[r²SCAN] SnGe3O8 in #71, self-trapped electron polaron (remark: no self-trapped carrier was found): E_trap = 0.00 eV
[r2SCAN+rVV10 with HSE06 band edges] monoclinic As2Se3, phosphorus-for-selenium substitution (P_Se), Wyckoff 4e, x = 0.13, y = 0.62, z = 0.6 (remark: further charges may be stable): transition level ε(1+/1−) measured from the VBM = 0.84 eV, transition level ε(1+/1−) measured down from the CBM = 1.16 eV
[HSE06] scheelite-type SrCrO4, thulium-for-strontium substitution (Tm_Sr) (remark: further charges may be stable; 4f levels left out): transition level ε(1+/0) measured from the VBM = 2.97 eV, transition level ε(1+/0) measured down from the CBM = 0.88 eV
[r2SCAN with HSE06 band edges] SrCaZnP2 in Cmc21, C on P's site, site 4a at 0 0.17 0.73 (remark: further charges may be stable): number of unpaired electrons (q = 0) = 1, number of unpaired electrons (q = -1) = 0.00